Computed values

compound & system & functional & remark & result \\
\hline
O_i in a-In-Ga-Zn-O (In:Ga:Zn = 2:1:2) & charge -2, as an oxide ion, with O bonded to Ga at 2.02 Å, Zn at 2.12 Å, In at 2.14 Å, In at 2.29 Å & r2SCAN & a learned potential made the glass & harmonic wavenumber of the highest localised defect vibration (host immobilised) 518 cm-1; net charge on that O (Bader partitioning) -1.31 e \\
substitutional N at the O site in low-density amorphous InGaZnO4 (ρ = 4.75 g/cm³) & charge -1, as a nitride ion, with N bonded to Ga at 1.85 Å, Zn at 1.95 Å, In at 2.06 Å, Ga at 2.26 Å & r2SCAN & a learned potential made the glass & harmonic wavenumber of the highest localised defect vibration (host immobilised) 770 cm-1; net charge on that N (Bader partitioning) -1.57 e \\
one added water molecule (whole or as two hydroxyls) in amorphous Ga-Zn oxide (Ga:Zn = 1:1) & charge 0, as two hydroxyls, with O bonded to Ga at 1.88 Å, Ga at 1.98 Å, and O bonded to Ga at 2.00 Å, Ga at 2.14 Å, Ga at 2.20 Å & r2SCAN & a learned potential made the glass & harmonic wavenumber of the highest localised defect vibration (host immobilised) 3764 cm-1; mean Bader charge on those oxygen atoms -1.29 e \\
N_O in amorphous In-Ga-Zn-O (In:Ga:Zn = 1:1:2) & charge -1, as a nitride ion, with N bonded to Ga at 1.86 Å, Ga at 1.92 Å, Zn at 1.93 Å, Zn at 2.03 Å & r2SCAN & a learned potential made the glass & harmonic wavenumber of the highest localised defect vibration (host immobilised) 713 cm-1; net charge on that N (Bader partitioning) -1.58 e \\
O_i in a-In-Ga-Zn-O (In:Ga:Zn = 3:2:1) & charge -2, as an oxide ion, with O bonded to Ga at 1.87 Å, Zn at 1.96 Å, In at 2.12 Å & r2SCAN & a learned potential made the glass & harmonic wavenumber of the highest localised defect vibration (host immobilised) 577 cm-1; net charge on that O (Bader partitioning) -1.28 e \\
F_O in amorphous In-Ga-Zn-O (In:Ga:Zn = 3:1:2) & charge -1, as a fluoride ion, with two electrons trapped near it, with F bonded to In at 2.25 Å, In at 2.29 Å, In at 2.33 Å & r2SCAN & a learned potential made the glass; in a larger cell the conduction band may take its electrons & harmonic wavenumber of the highest localised defect vibration (host immobilised) 313 cm-1; net charge on that F (Bader partitioning) -0.81 e \\
amorphous indium gallium oxide (1:2 In:Ga) with one O replaced by N & charge -1, as a nitride ion, with N bonded to Ga at 1.87 Å, In at 2.13 Å, Ga at 2.15 Å, In at 2.21 Å & r2SCAN & a learned potential made the glass & harmonic wavenumber of the highest localised defect vibration (host immobilised) 703 cm-1; net charge on that N (Bader partitioning) -1.55 e \\
one added water molecule (whole or as two hydroxyls) in amorphous In-Ga-Zn oxide (In:Ga:Zn = 2:3:1) & charge 0, as two hydroxyls, with O bonded to Ga at 1.85 Å, Ga at 2.09 Å, and O bonded to Ga at 1.91 Å, Zn at 2.09 Å & r2SCAN & a learned potential made the glass & harmonic wavenumber of the highest localised defect vibration (host immobilised) 3696 cm-1; mean Bader charge on those oxygen atoms -1.28 e \\
amorphous indium gallium oxide (1:5 In:Ga) with one O replaced by Cl & charge -1, as a chloride ion, with two electrons trapped near it, with Cl bonded to Ga at 2.29 Å, Ga at 2.31 Å & r2SCAN & a learned potential made the glass & harmonic wavenumber of the highest localised defect vibration (host immobilised) 289 cm-1; net charge on that Cl (Bader partitioning) -0.63 e \\
O_i defect in amorphous In-Zn oxide, cation ratio In:Zn = 5:1 & charge -2, as an oxide ion, with O bonded to Zn at 2.00 Å, In at 2.13 Å, Zn at 2.18 Å, In at 2.28 Å & r2SCAN & a learned potential made the glass & harmonic wavenumber of the highest localised defect vibration (host immobilised) 534 cm-1; net charge on that O (Bader partitioning) -1.29 e \\
F_i in a-In-Ga-Zn-O (In:Ga:Zn = 1:1:4) & charge state -1, F⁻ ion bound to Zn (1.93 Å) and Zn (2.15 Å) & r2SCAN & a learned potential made the glass & harmonic wavenumber of the highest localised defect vibration (host immobilised) 368 cm-1; net charge on that F (Bader partitioning) -0.79 e \\
amorphous indium gallium oxide (1:1 In:Ga) with one O replaced by F & charge -1, as a fluoride ion, with two electrons trapped near it, with F bonded to Ga at 1.90 Å, Ga at 1.96 Å, Ga at 2.35 Å & r2SCAN & a learned potential made the glass; in a larger cell the conduction band may take its electrons & harmonic wavenumber of the highest localised defect vibration (host immobilised) 486 cm-1; net charge on that F (Bader partitioning) -0.82 e \\
amorphous indium gallium oxide (3:1 In:Ga) with one O replaced by F & q = +1, fluoride, d(F–Ga) = 1.86 Å, d(F–In) = 2.18 Å & r2SCAN & a learned potential made the glass & harmonic wavenumber of the highest localised defect vibration (host immobilised) 481 cm-1; net charge on that F (Bader partitioning) -0.79 e \\
F_O in amorphous In-Ga-Zn-O (In:Ga:Zn = 2:1:1) & total charge +1, fluoride configuration, first shell of F: Ga/In/In at 2.02/2.16/2.34 Å & r2SCAN & a learned potential made the glass & harmonic wavenumber of the highest localised defect vibration (host immobilised) 379 cm-1; net charge on that F (Bader partitioning) -0.79 e \\
F_O in amorphous In-Ga-Zn-O (In:Ga:Zn = 1:3:2) & charge -1, as a fluoride ion, with two electrons trapped near it, with F bonded to Ga at 2.10 Å, In at 2.17 Å, Zn at 2.28 Å & r2SCAN & a learned potential made the glass; the ion has left its site, so it's more like an interstitial near a neutral vacancy & harmonic wavenumber of the highest localised defect vibration (host immobilised) 404 cm-1; net charge on that F (Bader partitioning) -0.81 e \\
water interstitial (H2O or 2 OH) in amorphous In-Ga-Zn oxide of atomic ratio In:Ga:Zn = 3:1:1 & charge 0, as two hydroxyls, with O bonded to In at 2.15 Å, In at 2.19 Å, In at 2.23 Å, and O bonded to Ga at 2.14 Å, In at 2.25 Å, In at 2.32 Å & r2SCAN & a learned potential made the glass & harmonic wavenumber of the highest localised defect vibration (host immobilised) 3756 cm-1; mean Bader charge on those oxygen atoms -1.29 e \\
one added water molecule (whole or as two hydroxyls) in amorphous In-Zn oxide (In:Zn = 2:1) & charge 0, as two hydroxyls, with O bonded to Zn at 2.05 Å, In at 2.16 Å, In at 2.22 Å, and O bonded to Zn at 1.93 Å, In at 2.12 Å & r2SCAN & a learned potential made the glass & harmonic wavenumber of the highest localised defect vibration (host immobilised) 3305 cm-1; mean Bader charge on those oxygen atoms -1.28 e \\
amorphous gallium zinc oxide (1:2 Ga:Zn) with one O replaced by F & total charge +1, fluoride configuration, first shell of F: Ga/Zn/Zn at 1.92/2.15/2.34 Å & r2SCAN & a learned potential made the glass & harmonic wavenumber of the highest localised defect vibration (host immobilised) 404 cm-1; net charge on that F (Bader partitioning) -0.80 e \\
interstitial F in amorphous In-Ga oxide (In:Ga = 2:1) & charge -1, as a fluoride ion, with F bonded to In at 2.09 Å, In at 2.40 Å, In at 2.41 Å & r2SCAN & a learned potential made the glass & harmonic wavenumber of the highest localised defect vibration (host immobilised) 419 cm-1; net charge on that F (Bader partitioning) -0.80 e \\
F_O in amorphous In-Ga-Zn-O (In:Ga:Zn = 1:4:1) & charge -1, as a fluoride ion, with two electrons trapped near it, with F bonded to Ga at 1.91 Å, In at 2.43 Å & r2SCAN & a learned potential made the glass & harmonic wavenumber of the highest localised defect vibration (host immobilised) 399 cm-1; net charge on that F (Bader partitioning) -0.81 e \\
F_i in a-In-Ga-Zn-O (In:Ga:Zn = 5:1:6) & charge -1, as a fluoride ion, with F bonded to Ga at 1.89 Å, Zn at 2.04 Å, In at 2.51 Å & r2SCAN & a learned potential made the glass & harmonic wavenumber of the highest localised defect vibration (host immobilised) 514 cm-1; net charge on that F (Bader partitioning) -0.80 e \\
F_i defect in amorphous In-Zn oxide, cation ratio In:Zn = 1:3 & charge -1, as a fluoride ion, with F bonded to Zn at 2.05 Å, Zn at 2.05 Å, In at 2.19 Å & r2SCAN & a learned potential made the glass & harmonic wavenumber of the highest localised defect vibration (host immobilised) 361 cm-1; net charge on that F (Bader partitioning) -0.80 e \\
F on O's site in amorphous In-Zn oxide (In:Zn = 1:1) & charge -1, as a fluoride ion, with two electrons trapped near it, with F bonded to In at 2.15 Å, In at 2.20 Å & r2SCAN & a learned potential made the glass; in a larger cell the conduction band may take its electrons; the ion has left its site, so it's more like an interstitial near a neutral vacancy & harmonic wavenumber of the highest localised defect vibration (host immobilised) 392 cm-1; net charge on that F (Bader partitioning) -0.80 e \\
N on O's site in amorphous In-Ga-Zn oxide (In:Ga:Zn = 2:2:1) & charge -1, as a nitride ion, with N bonded to Zn at 1.94 Å, In at 2.13 Å, In at 2.14 Å, In at 2.26 Å & r2SCAN & a learned potential made the glass & harmonic wavenumber of the highest localised defect vibration (host immobilised) 632 cm-1; net charge on that N (Bader partitioning) -1.55 e \\
interstitial O in amorphous Ga2O3 & charge -2, as an oxide ion, with O bonded to Ga at 1.78 Å, Ga at 1.79 Å & r2SCAN & a learned potential made the glass & harmonic wavenumber of the highest localised defect vibration (host immobilised) 801 cm-1; net charge on that O (Bader partitioning) -1.32 e \\
one added water molecule (whole or as two hydroxyls) in amorphous Ga-Zn oxide (Ga:Zn = 2:1) & charge 0, as two hydroxyls, with O bonded to Zn at 1.99 Å, Zn at 2.00 Å, Zn at 2.18 Å, and O bonded to Zn at 2.01 Å, Zn at 2.04 Å, Ga at 2.12 Å & r2SCAN & a learned potential made the glass & harmonic wavenumber of the highest localised defect vibration (host immobilised) 3404 cm-1; mean Bader charge on those oxygen atoms -1.29 e \\
O_i in a-In-Ga-Zn-O (In:Ga:Zn = 5:1:3) & charge -2, as an oxide ion, with O bonded to Ga at 2.02 Å, Zn at 2.03 Å, Zn at 2.13 Å, In at 2.16 Å & r2SCAN & a learned potential made the glass & harmonic wavenumber of the highest localised defect vibration (host immobilised) 531 cm-1; net charge on that O (Bader partitioning) -1.29 e \\
F_O in amorphous In-Ga-Zn-O (In:Ga:Zn = 10:1:1) & q = +1, fluoride, d(F–Ga) = 1.87 Å, d(F–Zn) = 2.08 Å & r2SCAN & a learned potential made the glass & harmonic wavenumber of the highest localised defect vibration (host immobilised) 468 cm-1; net charge on that F (Bader partitioning) -0.79 e \\
Cl on O's site in amorphous In-Ga-Zn oxide (In:Ga:Zn = 1:2:1) & charge -1, as a chloride ion, with two electrons trapped near it, with Cl bonded to Zn at 2.35 Å, Zn at 2.41 Å, Zn at 2.52 Å & r2SCAN & a learned potential made the glass; in a larger cell the conduction band may take its electrons & harmonic wavenumber of the highest localised defect vibration (host immobilised) 254 cm-1; net charge on that Cl (Bader partitioning) -0.66 e \\